DFT results

Formula; Space group; Case; Method; Remark; Result
BaTiO3; P4mm, No. 99; tetragonal perovskite structure, in shear on (010) along [100], other stresses relaxed; DFT (r2SCAN); "in r2SCAN the structure is unstable, or nearly so, even before it's strained; past the peak, where the crystal may have given way"; energy increase ΔE relative to the unsheared crystal at 23.2% shear strain 310.1 meV atom⁻¹
RuAl; Pm-3m, No. 221; in shear on (110) along [1-10], other stresses relaxed; DFT (r2SCAN); -; "energy increase ΔE relative to the unsheared crystal at 1.4% shear strain 0.7 meV atom⁻¹; energy increase ΔE relative to the unsheared crystal at 3.5% shear strain 4.6 meV atom⁻¹; energy increase ΔE relative to the unsheared crystal at 7% shear strain 18.7 meV atom⁻¹; energy increase ΔE relative to the unsheared crystal at 10.5% shear strain 42.2 meV atom⁻¹; energy increase ΔE relative to the unsheared crystal at 14% shear strain 75.3 meV atom⁻¹; energy increase ΔE relative to the unsheared crystal at 17.5% shear strain 117.4 meV atom⁻¹"
Si3N4; P63/m, No. 176; β-Si3N4-type structure, in tension along [0001], other stresses relaxed; DFT (r2SCAN); -; "deformation energy ΔE at 15% strain in tension 284.7 meV atom⁻¹; deformation energy ΔE at 17.5% strain in tension 366.0 meV atom⁻¹; deformation energy ΔE at 20% strain in tension 450.9 meV atom⁻¹; deformation energy ΔE at 22.5% strain in tension 537.1 meV atom⁻¹; deformation energy ΔE at 25% strain in tension 622.5 meV atom⁻¹; deformation energy ΔE at 26.2% strain in tension 663.7 meV atom⁻¹"
WSi2; I4/mmm, No. 139; C11b structure, in tension along [100], other stresses relaxed; DFT (r2SCAN); -; "deformation energy ΔE at 1% strain in tension 1.7 meV atom⁻¹; deformation energy ΔE at 2.5% strain in tension 10.4 meV atom⁻¹; deformation energy ΔE at 5% strain in tension 39.6 meV atom⁻¹; deformation energy ΔE at 7.5% strain in tension 84.5 meV atom⁻¹; deformation energy ΔE at 10% strain in tension 142.8 meV atom⁻¹; deformation energy ΔE at 12.5% strain in tension 212.2 meV atom⁻¹"
Au; Fm-3m, No. 225; in shear on (110) along [1-10], other stresses relaxed; DFT (r2SCAN); -; "energy increase ΔE relative to the unsheared crystal at 1.4% shear strain 0.1 meV atom⁻¹; energy increase ΔE relative to the unsheared crystal at 3.5% shear strain 0.6 meV atom⁻¹; energy increase ΔE relative to the unsheared crystal at 7% shear strain 2.5 meV atom⁻¹; energy increase ΔE relative to the unsheared crystal at 10.5% shear strain 5.2 meV atom⁻¹; energy increase ΔE relative to the unsheared crystal at 12.2% shear strain 6.7 meV atom⁻¹; energy increase ΔE relative to the unsheared crystal at 14% shear strain 8.2 meV atom⁻¹"
Fe; Im-3m; in tension along [100], other stresses relaxed; DFT (PBEsol); -; "deformation energy ΔE at 15% strain in tension 95.1 meV atom⁻¹; deformation energy ΔE at 16.2% strain in tension 107.6 meV atom⁻¹; deformation energy ΔE at 17.5% strain in tension 120.3 meV atom⁻¹; deformation energy ΔE at 18.6% strain in tension 130.9 meV atom⁻¹; deformation energy ΔE at 20% strain in tension 145.4 meV atom⁻¹; deformation energy ΔE at 22.5% strain in tension 169.4 meV atom⁻¹"
CaF2; Fm-3m, No. 225; fluorite-type structure, in tension along [100], other stresses relaxed; DFT (r2SCAN); past the first instability in r2SCAN; "deformation energy ΔE at 12.5% strain in tension 88.6 meV atom⁻¹; deformation energy ΔE at 15% strain in tension 125.5 meV atom⁻¹; deformation energy ΔE at 17.5% strain in tension 168.0 meV atom⁻¹; deformation energy ΔE at 20% strain in tension 215.9 meV atom⁻¹; deformation energy ΔE at 22.5% strain in tension 268.9 meV atom⁻¹; deformation energy ΔE at 25% strain in tension 326.6 meV atom⁻¹"
Si; Fd-3m, No. 227; in compression along [100], other stresses relaxed; DFT (r2SCAN); -; "strain energy at 12% compressive strain 108.9 meV atom⁻¹; strain energy at 14% compressive strain 142.6 meV atom⁻¹; strain energy at 16% compressive strain 178.5 meV atom⁻¹; strain energy at 18% compressive strain 216.2 meV atom⁻¹; strain energy at 20% compressive strain 254.8 meV atom⁻¹; strain energy at 22% compressive strain 294.4 meV atom⁻¹"